With HSE06 ΔSCF on r2SCAN geometries, we obtain for the nearest metal to an H on metal at an O vacancy holding one H (charge +1) in amorphous In-Ga-Zn-O (In:Ga:Zn = 5:1:3) (remark: not checked against measurements; a learned potential made the glass; some sites aren't minima in HSE06; some sites include a lasting rearrangement of the glass) a 1σ of the In 3d CLS (N = 7 sites with In as that atom) of 0.30 eV.